Computed values

ZrSnPtS6 (P3m1, #156) | r2SCAN+D3(BJ) | volume 21.4 Å³/atom
Cu3AuSn4Sb4 (P-43m, #215) | DFT-HSE06 | calculated band-gap energy 0.00 eV